First-principles data

Si (elemental silicon), complex formed by gold at a substitutional site and tin at a substitutional site, charge 0, spin 1/2, about Cs symmetry, nucleus: Au with 3 Si at 2.36 to 2.40 Å and 1 Sn at 2.67 Å, part of the defect, 2.4 Å from the atom with the most spin
functional: PBEsol on HSE06 geometries
remark: transition-metal guests' couplings missed their lab check; the orbital term is left out, and may be large
¹⁹⁷Au isotropic hyperfine coupling constant: -11.3 MHz
dipolar part T of the ¹⁹⁷Au hyperfine coupling (A∥ = a_iso + 2T): 15.3 MHz